First-principles data

Crystal & Symmetry & Case & Method & Remark & Result \\
\hline
PSG with a cation fraction P/(P + Si) of 1/9 (model Si$_{32}$P$_{4}$O$_{74}$) & - & reaction Si-O + H2 → Si-H + H-O of one molecule with one Si-O bond, single 1.63 Å bond picked for low TS energy, attacked Si 4-fold coordinated by O, leaving O 2-fold coordinated by Si, bond angle at that O 127° & r2SCAN+rVV10 & barely checked against measurements; the glass is a bond-switching model; probably about 0.2 eV too low, to judge by coupled cluster on molecules & transition-state energy (relative to the free gas and the empty glass) 2.01 eV; activation barrier (from the molecule's lowest state beside the bond) 2.12 eV \\
CO$_{2}$* → CO* + O* on Rh(111) at a CO precoverage of 6.0 nm⁻² & - & slab area 1.01 × 10⁻¹⁴ cm² per cell & rev-vdW-DF2 & not checked against measurements & reaction energy (each species adsorbed separately) -0.29 eV \\
the transition state of the gas-phase reaction RuCp2 + Si(OH)3(Si(OH)3) → Ru(Si(OH)3)Cp + Si(OH)3(cyclo[CHCHCHCHCH]) & - & singlet path, step 1 of 2; second reactant: a molecular model of an oxygen vacancy, which is an Si-Si bond; surface modeled: silica & ωB97X-D3(BJ) & - & Si-C distance (bond that the reaction forms) 3.08 Å; Si-C Mayer bond order (bond that the reaction forms) 0.04 \\
gas-phase dissociation Zr(MeCp)Me⁺ → Zr(MeCp) + CH3⁺ & - & - & ωB97M-V//ωB97X-D3(BJ) & not checked against measurements; a ground state's spin is unsure & dissociation energy at 0 K 7.28 eV \\
aqueous conversion of [Hf(CO3)(OH)2(H2O)3] (pentagonal bipyramidal, singlet, ligand bound by 2 O) to [Hf(CO3)(OH)2(H2O)2] (trigonal prismatic, singlet, ligand bound by 2 O) & - & balanced by liquid water; ligand, in any protonation state: carbonate & ωB97M-V/SMD//B3LYP-D4 with no outer waters & not checked against measurements & standard Gibbs energy change at 25 °C 12.6 kJ/mol \\
the reaction CH3CC* + O* → CH2CC* + OH* on Mo(321) & - & - & rev-vdW-DF2 & - & C-H distance in the transition state (breaking bond) 1.53 Å; H-O distance in the transition state (forming bond) 1.16 Å; magnitude of the transition state's imaginary frequency (rigid slab) 1151 cm-1; net Bader charge on the adsorbate in the transition state -2.16 e; zero-point correction to the forward barrier -0.13 eV \\
gaseous SeCl(SH) & - & name: chloro(sulfanyl)selenium & ωB97X-D3(BJ) & - & harmonic wavenumber (mode 1 of 6 in ascending order) 168 cm-1; harmonic wavenumber (mode 2 of 6 in ascending order) 379 cm-1; harmonic wavenumber (mode 3 of 6 in ascending order) 415 cm-1; harmonic wavenumber (mode 4 of 6 in ascending order) 450 cm-1; harmonic wavenumber (mode 5 of 6 in ascending order) 884 cm-1; harmonic wavenumber (mode 6 of 6 in ascending order) 2723 cm-1 \\
amorphous 1:1:4 indium-gallium-zinc oxide & - & Zn atom (bonded to 4 O; 2.97 Å from the defect) at interstitial H (charge -1; as H on metal; nearest metals Ga at 1.6 Å, Zn at 2.6 Å, Zn at 2.9 Å, Zn at 3.0 Å and Zn at 3.0 Å) & DFT (r2SCAN) & not checked against measurements; a learned potential made the glass; usually not the lowest form at this charge; without the cell's charged background, about 0.2 eV higher per unit of positive charge; with the core hole its sign may differ & initial-state Zn 1s binding-energy shift (relative to its element's mean in the defect-free film) 0.40 eV; initial-state Zn 1s binding-energy shift (relative to the same atom without the defect) -0.08 eV \\
Σ5 (790)/(11 -3 0)[001] asymmetric tilt grain boundary in bcc W & - & - & RPBE & the same calculation in r2SCAN missed its lab check & grain boundary energy 2.579 J/m² \\
gas-phase reaction SiMe3(OEt) + H2O → SiMe2(OH)(OEt) + CH4 & - & - & PBE0-D3(BJ) & - & reaction enthalpy at 298 K -106.1 kJ/mol; reaction entropy at 298 K and 1 bar -7 J/(mol K) \\
isolated neutral Ar–Ag atom pair & - & lowest-energy state found, with respect to the isolated atoms & scalar-relativistic MP2 & not checked against measurements & interaction energy (0.3 Å apart) 5959.4 eV; interaction energy (0.35 Å apart) 4082.4 eV; interaction energy (0.4 Å apart) 2848.8 eV; interaction energy (0.45 Å apart) 2055.5 eV; interaction energy (0.5 Å apart) 1522.6 eV; interaction energy (0.6 Å apart) 890.0 eV \\
first intermediate in the cleavage of the Ti–O bond of the TiO$_{2}$ cluster model Ti(OH)$_{3}$-OTi(OH)$_{3}$ by HF in aqueous solution & - & 3 further explicit waters, etchant at 1 mol/L, a path on which the metal first binds the new group; at this point: with the bond whole and a new group other than water on the metal & B3LYP-D4/C-PCM & - & Ti-O distance (bond to the leaving group) 1.827 Å; Ti-F distance (new bond) 1.836 Å; angle between the new bond and the bond to the leaving group 124 degrees \\
disordered RuO2 layer on Ru(0001), with 3.8 OH per nm² (a model of ruthenium's native oxide) versus amorphous SiO2 with 4.1 OH per nm² & - & initial uptake of HfCl4 after the inhibitor (dimethylamino)trimethylsilane (100 Pa; a full layer wherever it stays), precursor supplied at 10 Pa & transition-state theory on rev-vdW-DF2//r2SCAN+rVV10 (no better than guessing on published processes) & this method missed its lab check on sticking probabilities; first steps on ideal surfaces, not a film's selectivity; one patch of a glass that a learned potential made; the slab has a lower form; this approach missed its lab check on selectivity; uptake on SiO2 may be too high; uptake on oxidised Ru is rough & log10 of the uptake rate on oxidised Ru over that on SiO2 (150 °C) 1.2; log10 of the uptake rate on oxidised Ru over that on SiO2 (250 °C) 0.9 \\
thermal (plasma-free) ALD of Co on Co(0001), CoCl$_{2}$ + H$_{2}$ chemistry & - & doses: 10 Pa for 2 s then 100 Pa for 10 s, with 5 s purges & a mean-field microkinetic model on rev-vdW-DF2 (worse than guessing on published processes) & this model missed its lab check; growth may be false or begin too cold, as the functionals may put it too far downhill; the precursor would condense; the film may be impure; near this end, growth may be false, as a reactant would probably just condense & lowest temperature of the ALD window (scanned from 50 to 400 °C) 175 °C \\
overall reaction Ni(PF$_{3}$)$_{4}$(g) + (1/3) Si$_{3}$H$_{8}$(g) = NiSi(s) + 4 PF$_{3}$(g) + (4/3) H$_{2}$(g) & - & - & ωB97M(2) with measured sublimation enthalpies and rev-vdW-DF2's formation energy of the solid & the same calculation in ωB97M-V missed its lab check & reaction enthalpy at 298 K 2.42 eV \\
hexagonal molybdenum phosphide & P$\bar{6}$m2 & freestanding 1.43-nm-thick (0001)-oriented thin film, 9 atomic layers, Mo-terminated on both sides, T = 300 K, transport along [11$\bar{2}$0] & PBEsol + non-self-consistent spin-orbit coupling on rescaled r2SCAN geometries & not checked against measurements & ballistic conductance per width 11.0 G₀/nm; ballistic conductance per cross-sectional area 0.599 ×10¹⁵ S/m²; ratio to the bulk's ballistic conductance per area 0.954; ratio to the bulk's conductivity (at the same constant relaxation time) 0.563 \\
pristine copper (111) substrate & - & C atom (in CH3O; bonded to 3 H and O) of reacted Ge(OMe)4 (split into C3H9GeO3 (on Cu) and CH3O (on Cu)), adsorbed at an areal density of 1.14/nm² & RPBE ΔSCF on r2SCAN+rVV10 geometries & not checked against measurements; other products may be lower & core-level C 1s binding-energy shift (relative to C bonded to 3 H and O in gaseous Ge(OMe)4, after adding the adsorbate-free surface's work function) -1.64 eV \\
gaseous Mo(NtBu)(OH)2⁻ & - & anion of: (tert-butylimido)dihydroxomolybdenum & ωB97M-V//ωB97X-D3(BJ) & - & ground-state spin multiplicity 2 \\
cyclo[C(C)CHCHCHCH] adsorbed on Ru(0001) & - & - & rev-vdW-DF2 & - & net Bader charge on the adsorbate -0.78 e; work function change on adsorption (one adsorbate per 1.02 nm²) -0.69 eV; highest harmonic wavenumber of the adsorbate 3098 cm-1 \\
tetragonal pentatungsten trisilicide & I4/mcm & W interstitial & DFT (r2SCAN) & this method missed its lab check on diffusion in compounds; its lowest form is W on Si's site plus Si interstitial; a lower path may exist & migration barrier (in the basal plane) 2.00 eV; activation energy of diffusion, formation plus migration (in the basal plane, stoichiometric crystal at 300 °C) 7.26 eV; migration barrier counted from the lowest metastable state on its path (in the basal plane) 1.82 eV; saddle-point energy relative to the unreconstructed defect (in the basal plane) 1.27 eV; migration barrier (along c) 2.39 eV; activation energy of diffusion, formation plus migration (along c, stoichiometric crystal at 300 °C) 7.65 eV \\
an isolated pair of neutral Mn and Os atoms & - & lowest electronic state found, the interaction energy over the bare nuclei's repulsion & scalar-relativistic r2SCAN & not checked against measurements & screening function (0.7 Å apart) 0.0179; screening function (0.8 Å apart) 0.0114; screening function (0.9 Å apart) 0.00735 \\
Sc-doped monoclinic HfO$_{2}$ (P21/c) with Sc on 6.25% of cation sites and charge-compensating vacancies on 1.56% of O sites & - & epitaxially strained to the (001) plane of the polar phase at +1% biaxial strain, in its own lowest-energy orientation, single Hf$_{30}$Sc$_{2}$O$_{63}$ SQS & DFT-PBEsol & not checked against measurements & mean static permittivity (at fixed strain) 18.7; static permittivity normal to the film (at fixed strain, with its long axis along the film's normal and its twofold axis in the film's plane) 15.7; mean optical permittivity 4.93; lowest principal static permittivity (at fixed strain) 15.4; middle principal static permittivity (at fixed strain) 20.1; highest principal static permittivity (at fixed strain) 20.5 \\
slab model of the monoclinic Hf$_{0.5}$Zr$_{0.5}$O$_{2}$ (011) surface (P21/c, free-standing, 8 cation layers) & - & alternating Hf/Zr layers, NH substituted for O at 1 site(s) per 38 Å² cell on each side & PBEsol on r2SCAN+rVV10 geometries & not checked against measurements; sensitive to the arrangement of H & magnitude of the difference between its faces' vacuum levels 0.04 eV \\
180° domain wall on the (31$\bar{4}$0) plane in wurtzite CdS & - & IDB*, kink density 1 per 3.5 cells, wall displacement via kink migration & HSE06 on r2SCAN+rVV10 geometries & not checked against measurements & wall energy 104.7 mJ/m²; barrier for the whole wall to move one step 45.7 mJ/m² \\